Calculated properties

According to transition-state theory on r2SCAN+rVV10, the reaction [C4H9S]* + AlMe3 → Me* + [C4H9S]AlMe2 (AlMe3 = trimethylaluminium) at a full inhibitor layer of butanethiol (bound by BuSH → C4H9S* + ½ H2; 5.7 per nm²) on bare Ru(0001) slab (supercell area 1.57 nm², p_gas = 10 Pa) (remark: not checked against measurements; from a constrained structure, not a true saddle; the top may be a constrained point on the way into the layer; with estimated vibrations) has a log10(net TOF / s⁻¹) at 150 °C, without competing reactions of -18.6, a log10(net TOF / s⁻¹) at 250 °C, without competing reactions of -14.8 and a log10(net TOF / s⁻¹) at 350 °C, without competing reactions of -12.3.

At the ωB97M-V//ωB97X-D3(BJ) level, the gas-phase dissociative ionization e⁻ + BCl2Br → BClBr + Cl⁺ + 2 e⁻ (remark: not checked against measurements) shows a thermochemical threshold at 0 K of 18.13 eV.